Formula; Space group; Case; Theory; Remark; Highest optical phonon frequency at Γ [cm-1]
CsCl-type ZnLa; Pm-3m, No. 221; biaxially strained by -3% in the (111) plane, cell otherwise fixed; LDA; without LO-TO splitting; 140
CdCl2-type cobalt dichloride; R-3m, No. 166; -; rVV10; without LO-TO splitting; 248
marcasite-type FeP2; Pnnm; +4.5% biaxial strain in the (001) plane, other dimensions held; PBEsol; without LO-TO splitting; 425
Ga3PSb2; Imm2, No. 44; -3.6% equibiaxial strain in (010); PBEsol; without LO-TO splitting; 360